First-principles data

| Formula | Case | Method | Remark | Number of contacts per unit area between film Ti and electrode Sr atoms [per nm²] | Shortest Ti(film)–Sr(electrode) distance [angstrom] | Mean contact distance d(Ti_film–Sr_electrode) [angstrom] | Number of contacts per unit area between film Ba and electrode Sr atoms [per nm²] | Shortest Ba(film)–Sr(electrode) distance [angstrom] | Mean contact distance d(Ba_film–Sr_electrode) [angstrom] |
|---|---|---|---|---|---|---|---|---|---|
| (001)-oriented SrRuO3/P4mm-BaTiO3/SrRuO3 heterostructure with SrO-terminated electrodes under short-circuit boundary conditions | 9 cation planes thick, ending in TiO2, cubic perovskite SrRuO3 strained to fit the film, abrupt single-domain model, polarity named as it started, at the interface that the polarization points toward | r²SCAN+rVV10 | not checked against measurements; the film lost most of its polarization as it relaxed | 25.4 | 3.39 | 3.39 | 6.4 | 3.91 | 3.91 |